First-principles data

formula; system; method; remark; result
oxygen vacancy near the a-HfO2/a-InGa3Zn2O8 interface; distance to interface 1 = 0.7 Å, in a-InGa3Zn2O8, nearest neighbors 1 × Ga, 1 × Hf, 1 × Zn; HISS; "one site in one model; the glass itself may hold the carrier; a nearby site is lower; a lower state of another sort isn't counted; not converged with the cell's size; a lower structure may be missing; the same calculation in HSE06 missed its lab check"; defect level (+2/0) above E_V of a-InGa3Zn2O8 3.67 eV
oxygen vacancy near the a-Al2O3/a-InGa3Zn2O8 interface; site in the amorphous InGa3Zn2O8 film, 2.6 Å off interface 1, bonds to 1 gallium and 2 zinc; HSE06; "one site in one model; the glass itself may hold the carrier; includes a wider rearrangement of the stack; not converged with the cell's size; a lower structure may be missing; this method missed its lab check"; "defect level (+2/0) above E_V of a-InGa3Zn2O8 2.64 eV; conduction band minimum of amorphous InGa3Zn2O8 minus the (+2/0) charge transition level 0.22 eV; defect level (+2/0) above E_V of a-Al2O3 2.40 eV; conduction band minimum of amorphous Al2O3 minus the (+2/0) charge transition level 3.04 eV"